Simulation summary

## clean anatase TiO2(101) surface, surface Ti atom (bonded to 5 O, and to F of the adsorbate; 0.5 Å below the adsorbate-free surface's top heavy atom; one of 2 alike) beside reacted NF3 (split into NO (with O from the slab, with no bond to the surface) and 3 × F (on Ti)), 0.86 nm⁻² coverage
PBEsol ΔSCF on r2SCAN+rVV10 geometries results
remark: its lab check passed, but had no case like this; other products may be lower; less sure for a transition metal in a compound
core-level Ti 2p3/2 binding-energy shift (relative to the substrate's own line): 0.27 eV

## (10-14)-oriented MnCl2 surface, reaction Mn* + 2 Cl* + 2 H2(g) → Mn vacancy + MnH2(g) + 2 HCl(g) at a top Mn atom (originally bonded to 5 Cl), 1.58 nm^2 surface supercell
rev-vdW-DF2//r2SCAN+rVV10 results
remark: r2SCAN+rVV10 missed its lab check on which materials etch
overall reaction energy per atom removed: 5.99 eV

## clean GaP(110), reaction GaCl3(g) → GaCl2* + Cl* (dissociative adsorption; GaCl2 goes to the P atom and Cl to the Ga atom) at two bonded surface atoms (bare Ga and bare P), 1.25 nm² cell
r2SCAN+rVV10 results
remark: so low a frequency is only rough
lower bound on the transition state's imaginary frequency: 49 cm-1

## amorphous Ru80P20 with one added V atom, seeded in the largest open-volume sites and relaxed, site-averaged
r2SCAN results
remark: a learned potential made the glass
Bader charge of V (at rest): 1.17 e
Bader volume of V (at rest): 8.5 Å³
magnetic moment of V (at rest): 0 μB
distance from V to its nearest atom (at rest): 2.36 Å

## HfO2 (space group Pca2_1), nearest-neighbor Al_Hf–N_O pair, charge +3, spin 1/2, on the O site with 3 Hf at a mean 2.10 Å, about C1 symmetry, nucleus: O with 1 Al at 1.89 Å and 3 Hf at 2.15 to 2.26 Å, 2.59 Å from the atom with the most spin
r2SCAN on HSE06 geometries results
remark: the electron may be partly the host's own
quadrupole coupling eQVzz/h of ¹⁷O: -1.95 MHz
net spin on the atom (in its Voronoi cell): 0.012 electrons

## α-cristobalite SiO2(101) with 4.9 single Si-OH groups per nm², reaction O-GeMe3* + O3 → O-GeMe2(OOOMe)* (oxidant's insertion; following O-H* + GeMe4 → O-GeMe3* + CH4; the grafted Ge is bonded to one O of the surface), periodic surface cell, 1.63 nm²
transition-state theory on r2SCAN+rVV10 results
remark: not checked against measurements; one determinant describes ozone poorly
log10 of the rate constant of crossing the barrier in s⁻¹ (from the adsorbed state, 300 °C): 3.7
log10 of the rate constant of crossing the barrier in s⁻¹ (from the adsorbed state, 400 °C): 4.9

## Ag solute at the Σ7(321)[-111] STGB of fcc Rh, ground-state solute position, one solute per 0.81 nm² of boundary
r2SCAN results
shortest Ag-Rh distance from the solute: 2.61 Å
Bader charge of the Ag solute: 0.06 e
Voronoi volume of the Ag solute: 15.6 Å³

## hydroxylated monoclinic ZrO2(-111) surface (4.5 bridging OH/nm²), N atom (bonded to 2 C and Si) of intact adsorbed SiH(NMe2)3, 0.75 nm⁻² coverage
PBEsol ΔSCF on r2SCAN+rVV10 geometries results
remark: not checked against measurements; a bond of the surface opens
core-level N 1s binding-energy shift (relative to N bonded to 2 C and Si in gaseous SiH(NMe2)3): 0.02 eV

## bare Ru(0001), C atom (bonded to H, 2 C and Mo, and to Ru of the surface; C-C 1.47 Å, C-Mo 2.41 Å, C-surface Ru 2.25 Å) of intact adsorbed Mo(C6H6)2, coverage 0.99 per nm²
r2SCAN+rVV10 results
remark: partly dissociated, with a bond stretched by over 18%; at best metastable, as a reacted form is lower
bond length C-H: 1.09 Å
height above the adsorbate-free surface's top heavy atom: 2.4 Å

## RhSi (space group Pnma), suspended (010)-oriented film, 0.93 nm in thickness,, 6-monolayer film, J ∥ [001], 300 K
r2SCAN results
remark: not checked against measurements
ballistic conductance per width: 2.27 G₀/nm
ballistic conductance per cross-sectional area: 0.190 ×10¹⁵ S/m²
ratio to the bulk's ballistic conductance per area: 0.794
ratio to the bulk's conductivity (at the same constant relaxation time): 0.424

## hexagonal La2O3 (space group P-3m1), Ge on La's site next to interstitial O, charge 0, spin 1/2, about C1 symmetry, nucleus: Ge with 4 O at 1.76 to 1.78 Å, part of the defect, 3.1 Å from the atom with the most spin
PBEsol on HSE06 geometries results
remark: this charge is never the stable one; the isotropic part lacks core polarization
isotropic ⁷³Ge hyperfine coupling a: 8.45 MHz
axial ⁷³Ge hyperfine coupling b (A∥ = a + 2b): 0.16 MHz

## hexagonal wurtzite-phase CdS, space group P6₃mc (No. 186), with Al on 6.25% of the Cd sites (1.2×10^21 cm^-3), periodic doping, neutral charge state, lattice vectors held at pristine r2SCAN+rVV10 values, SOC off
TASK on r2SCAN geometries results
remark: not checked against measurements
dopant scattering potential for electrons (rms matrix element times cell volume, between states 0.47 Å⁻¹ apart and 0.85 eV from the band edge): 80 eV Å³

## a-Si3N4 (4.3 F nm⁻², 4.3 NH nm⁻²), etch step H(g) → H (on the site's neighbour N), with none of the surface's bonds parted (the first reaction of H• near the Si-N back bond (to *NH) of (*N)2(*NH)SiF), near the site: one N that starts bonded to H at 1.01, Si at 1.69 and Si at 1.71 Å, 1.16 nm² cell
HSE06-D3(BJ)//r2SCAN+rVV10 results
remark: one patch of a glass that a learned potential made; one site of one small amorphous model; the surface is metastable, as it has a lower form
computed gap of the thin slab with its surface states (before the step): 4.96 eV
highest occupied level of the slab (before the step, relative to vacuum): -6.93 eV
lowest unoccupied level of the slab (before the step, relative to vacuum): -1.96 eV
computed gap of the thin slab with its surface states (at the transition state): 1.40 eV

## the reaction Ni(iPr-amd)2(g) + 2 SiH3CH3(g) → NiSi2(s) + 7 C2H2(g) + 4 HCN(g) + 14 H2(g), iPr-amd: N,N'-diisopropylacetamidinate
r2SCAN+rVV10//rev-vdW-DF2 results
remark: this method missed its lab check, putting depositions too far uphill
electronic reaction energy: 29.92 eV
reaction free energy with each gas at 1 bar (200 °C): 11.77 eV
reaction free energy with each gas at 1 bar (300 °C): 8.70 eV
reaction free energy with each gas at 1 bar (400 °C): 5.59 eV

## amorphous LaAlO3 with one added Ga atom, q = +2 e, Fermi level in mid-gap, arithmetic mean over the global-minimum sites of the cells
HSE06 on r2SCAN geometries results
remark: not checked against measurements; a learned potential made the glass; the glass settled further in some cells
solution energy (against a free Ga atom): -1.90 eV

## non-polar orthorhombic (Pbcn) Hf0.5Zr0.5O2 with Ba on 3.12% of the cation sites and Ta on 6.25% of the cation sites, stress-free, one quasi-random Zr15Hf14Ta2BaO64 cell
r2SCAN+rVV10 results
volume per cation site: 36.88 Å³

## SiO2 on Si3N4, Si atom (bonded to 2 O at 1.64 to 1.65 Å, 1 N at 1.70 Å and 1 Si at 2.38 Å; 1.5 Å from the defect's centre; 0.4 Å into the amorphous SiO2 from the interface) at an O vacancy (charge -1; spin moment 1 μB; 0.4 Å into the amorphous SiO2 from the interface) in a stack
HSE06 ΔSCF results
remark: atoms' shifts narrowly missed their lab check; one small model of the interface; the mean of any spin-split line; the carrier is trapped on other atoms nearby; the frozen core made Si's shifts 12% too large in test molecules
core-level Si 2p binding-energy shift (relative to the same atom without the defect): -1.46 eV

## hydroxylated α-Al2O3(0001) surface with 15.3 bridging OH groups per nm², band of the C-O stretch of CO bonded to Ru (the higher in wavenumber of 2 such; one mode per cell) at the reacting site after the step Ru(chd)(CO)3 → Ru(chd)(CO)2* + CO (chd = 1,3-cyclohexadiene), supercell cross-section 1.4 nm²
PBEsol results
remark: not checked against measurements; the product may have lower forms
infrared intensity (per cell, field normal to the surface): 5.9 km/mol

## amorphous In-Ga-Zn oxide (In:Ga:Zn = 2:1:3), Zn atom (bonded to 4 O; 3.97 Å from the defect) at an O vacancy holding one H (charge -1; as H on metal; the missing O was bonded to 3 In and 1 Zn; nearest metals In at 2.0 Å, Zn at 2.4 Å, In at 2.4 Å, In at 2.5 Å and Zn at 2.9 Å)
HSE06 on r2SCAN geometries results
remark: such values missed their lab check; a learned potential made the glass; metals trap two of the electrons, and in HSE06 such forms are almost never as stable as charge +1; includes a lasting rearrangement of the glass
quadrupole coupling C_Q of ⁶⁷Zn: 30.7 MHz

## the reaction Ir(C2H4)2(acac)* → Ir(CH3C(O)CC(CH3)O)(C2H4)2* + H* on Ir(211) precovered with 1.6 acac per nm², 1.82 nm² cell, acac: acetylacetonate
harmonic transition-state theory on RPBE//rev-vdW-DF2 results
remark: the layer has a lower arrangement that the search missed; the layer rearranges into a higher form than its reference, and a lower one may exist; the search may have missed a lower arrangement of the layer; may be too fast, as any rise to the separated fragments isn't counted; the reactant is unbound in this method, so this means little
log10 of the forward rate constant in s⁻¹ (200 °C): -0.5
log10 of the forward rate constant in s⁻¹ (300 °C): 1.6
log10 of the forward rate constant in s⁻¹ (400 °C): 3.2

## gas-phase dissociative ionization e⁻ + ZnEt(SMe) → ZnEt + SMe⁺ (rearranged) + 2 e⁻
B2GP-PLYP-D3(BJ)//ωB97X-D3(BJ) results
remark: not checked against measurements
thermochemical threshold energy at 0 K: 11.19 eV

## gas-phase dissociative electron attachment e⁻ + Hf(CF3)(NMe2)3 → Hf(NMe2)3 + CF3⁻
B2GP-PLYP-D3(BJ)//ωB97X-D3(BJ) results
remark: not checked against measurements
thermochemical threshold energy at 0 K: 2.12 eV

## WS2, struck W lattice atom, 2H stacking, CN = 6 (S), N = 150 atoms, T = 0 K, lattice from r2SCAN+rVV10, recoil tilted ~3° from [-1010], 38° from the vector to a bonded atom, impact parameter b = 1.5 Å for the S 1.9 Å downrange
r2SCAN molecular dynamics results
remark: may be off, as a trajectory didn't conserve energy well
farthest excursion of the struck atom (after a recoil of 32.6 eV): 4.02 Å

## amorphous GeS2, reaction Ge-S + HCl → Ge-Cl + H-S of one molecule with one Ge-S bond, at one 2.22 Å bond picked as typical, with the attacked Ge bonded to 4 S, and the leaving S to 2 Ge at an angle of 106° to the bond, with the molecule beside it, before it reacts
r2SCAN+rVV10 results
remark: a learned potential made the glass
Bader charge of the attacked Ge: 1.40 e
Bader charge of the leaving S: -0.68 e
Bader charge of the molecule's Cl: -0.41 e
Bader charge of the transferred H: 0.33 e